Simulation summary

| crystal | space group | theory | density of states within about 0.4 eV of the Fermi level [states/eV per atom] |
|---|---|---|---|
| AuAg$_5$In$_2$O$_4$ | No. 6 | PBE | 0.155 |